According to RPBE, the Σ43 (335)[1-10] symmetric tilt grain boundary in fcc Cu (0 K tensile test along the boundary normal without Poisson contraction, 44-site bicrystal, smallest width 2.5 Å, boundary separation 12 Å, cutoff energy 450 eV, strain referenced to the pristine bicrystal length, tensile positive) (remark: the cell's two boundaries interact; not fully relaxed) has a normal component of stress at 17.25% extension of 9.6 GPa and a normal component of stress at 18% extension of 9.0 GPa.

At the r²SCAN level, the Σ3 (112)[1-10] symmetric tilt grain boundary in CsCl-type NiAl (pulled along its normal at 0 K with the lateral lattice held, 44-site bicrystal 4.0 Å across at its narrowest with boundaries 13 Å apart, 450 eV cutoff, strain counted from the clean bicrystal's length, tension positive) (remark: not fully relaxed) shows a normal component of stress at 18% extension of 17.4 GPa.